Computed values

Sn(tBu)(NMe2)3 adsorbed on bare Cu(111), coverage 0.67 per nm², intact; vdW-DF2 (remark: the same calculation in r2SCAN+rVV10 missed its lab check; partly dissociated, with a bond stretched by over 18%; at best metastable, as a reacted form is lower in r2SCAN+rVV10); adsorbate binding energy E$_b$ (more negative = stronger binding): -0.98 eV
HN(CH$_3$)$_2$ adsorbed on the Si-terminated Mo$_5$Si$_3$(110) surface; RPBE//rev-vdW-DF2 (remark: the same calculation in rev-vdW-DF2 missed its lab check); adsorption energy ΔE$_{ads}$ (exothermic negative): -0.21 eV; ΔE$_f$ (vs. CH$_4$(g), NH$_3$(g), H$_2$(g)): 1.98 eV
AlMe2(OiPr) adsorbed on Mo(110), with half a layer of O in threefold hollows (2×1), coverage 0.89 per nm², intact; r2SCAN+rVV10 (remark: not checked against measurements; counts from the monomer, though the vapour can be largely dimers; at best metastable, as a reacted form is lower in r2SCAN+rVV10); adsorbate binding energy E$_b$ (more negative = stronger binding): -2.54 eV
SiMe3(OMe) adsorbed on hydroxylated monoclinic HfO2(-111), with 2.3 terminal OH and 2.3 bridging OH per nm², coverage 0.76 per nm², intact; RPBE-D3//r2SCAN+rVV10 (remark: not checked against measurements; at best metastable, as a reacted form is lower in r2SCAN+rVV10); adsorbate binding energy E$_b$ (more negative = stronger binding): -1.07 eV